DFT results

Q: What does TASK on r²SCAN geometries give for Be-doped InP (F-43m, 6.25% of In sites substituted, 1.2×10²¹ cm⁻³) (neutral dopant repeated periodically, cell clamped at the dopant-free r2SCAN+rVV10 lattice, SO coupling ignored) (remark: not checked against measurements)?
A: The band velocity at E_F normalised to the undoped value after correction for band folding by the dopant array is 0.96, the unfolded-band spectral weight at k_F is 96 %, the Be-projected weight of the band at E_F is 0.8 % and the contribution of the replaced host atom to the band at the Fermi surface before doping is 1.6 %.